DFT results

tantalum mononitride [P-62m], C bound to the Ta vacancy, lowest-energy Ta site, C with 1 N neighbours, host N atoms displaced from their ideal lattice positions by DFT-r2SCAN (remark: not checked against measurements; the lowest interstitial has a host atom off its site, which may take a high barrier to reach; in the undisturbed crystal it would dissolve less, bind to vacancies much more strongly and perhaps move faster; includes the vacancy's move to another kind of site; a site further from the vacancy may bind it more) -> Eb of interstitial C to the vacancy (no ZPE, Eb > 0 for attraction) -0.77 eV, E_bind(C_i–vacancy) incl. ZPE (attraction positive) -0.76 eV
titanium disilicide [Cmcm], C bound to the Ti vacancy, C coordinated by 3 Si and 2 Ti by DFT-r2SCAN (remark: not checked against measurements) -> Eb of interstitial C to the vacancy (no ZPE, Eb > 0 for attraction) 0.62 eV, E_bind(C_i–vacancy) incl. ZPE (attraction positive) 0.61 eV
osmium [P6_3/mmc], vacancy-trapped carbon, C adjacent to 5 Os by RPBE on rescaled r2SCAN geometries (remark: not checked against measurements) -> Eb of interstitial C to the vacancy (no ZPE, Eb > 0 for attraction) 1.70 eV, energy released when the vacancy captures an interstitial C atom (positive if exothermic, with r²SCAN zero-point correction) 1.71 eV
hafnium mononitride [Fm-3m], C bound to the N vacancy, C adjacent to 6 Hf by PBEsol on rescaled r2SCAN geometries (remark: not checked against measurements) -> Eb of interstitial C to the vacancy (no ZPE, Eb > 0 for attraction) 6.32 eV, energy released when the vacancy captures an interstitial C atom (positive if exothermic, with r²SCAN zero-point correction) 6.32 eV
intermetallic RuTi [Pm-3m], C bound to the Ru vacancy, C coordinated by 1 Ru and 4 Ti by RPBE on rescaled r2SCAN geometries (remark: not checked against measurements) -> Eb of interstitial C to the vacancy (no ZPE, Eb > 0 for attraction) 0.87 eV, energy released when the vacancy captures an interstitial C atom (positive if exothermic, with r²SCAN zero-point correction) 0.88 eV